DFT results

| compound | space group | system | theory | remark | result |
|---|---|---|---|---|---|
| tetragonal zircon BiVO4 | I41/amd | Li substituting for V, 1 in 6 | r2SCAN | - | calculated ε(lowest unoccupied) − ε(highest occupied) 0.996 eV |
| Ti₂Ir₂Sn | P4/mbm | - | r2SCAN | - | lattice parameter a 7.467 Å; length of lattice vector c 2.974 Å |
| InSbS₃ | C2/m | two-dimensional (2D) nanosheet, N = 2 layers | LDA | - | harmonic mean of the directional hole effective masses 0.717 m0 |
| Al₈P₃As₄Sb | Pm | neutral vacant As site (site 3 of 4), supercell size: 64 atoms, reference: pure elements | MACE-MPA-0+D3(BJ) (machine-learned potential) | - | E_f 3.15 eV |
| Ba₂CrNbO₆ | Fm3̄m | - | r2SCAN | not the ground state | calculated maximum bandgap in the neighbourhood of the Fermi energy 1.793 eV; calculated ε(lowest unoccupied) − ε(highest occupied) 1.793 eV |
| Ni4Fe4CoPd5 | Pm | - | SevenNet-l3i5 (machine-learned potential) | - | polycrystalline transverse sound velocity 2.390 km/s; θD from the mean sound velocity 341.0 K |
| ZrTiPt2Si2 | R3m | - | PET-MAD-S 1.6 (machine-learned potential) | without LO-TO splitting | ω_max(Γ) 339 cm⁻¹ |
| TaNbN2 | P-6m2 | (11-20) surface, 4.4 Å film | r2SCAN | - | E_surf 3.33 J m⁻² |
| CuZn₁₅ | P6̄m2 | neutral vacant Zn site (site 3 of 5), 48-site supercell, μ_Zn at the Zn-rich limit | SevenNet-l3i5 (machine-learned potential) | - | E_f 0.30 eV |
| Ag₂Cu | P4/nmm | Pb dopant on an Ag site (13-fold site), sublattice concentration 1/16 | HSE06 | - | average DOS within approximately ±0.4 eV of the Fermi level 0.237 states/eV per atom |
| Sc₃UCu₈Si₈ | I4mm | - | PBEsol | - | density ρ 6.312 g/cm³; average distance from each atom to its closest neighbor 2.417 Å; lattice parameter a 5.401 Å; length of lattice vector c 19.94 Å; average distance d_avg from U to the 16 nearest atoms 3.038 Å; average distance d_avg from Sc to the 16 nearest atoms 3.033 Å |
| In7P4As3 | R3m | - | WC | - | calculated ε(lowest unoccupied) − ε(highest occupied) 0.039 eV |